HSE06 predicts that an Al–W defect pair (AlHf–WHf) in monoclinic hafnium oxide (P2₁/c) (charge -2, spin 3/2, about C1 symmetry, nucleus: Hf with 7 O at 2.02 to 2.27 Å, 3.36 Å from the atom with the most spin) has a net unpaired spin inside the atomic Voronoi polyhedron of 0.011 electrons, a s contribution to the site's PAW-sphere spin magnetisation of 0.001 electrons and a d contribution to the site's PAW-sphere spin magnetisation of 0.010 electrons.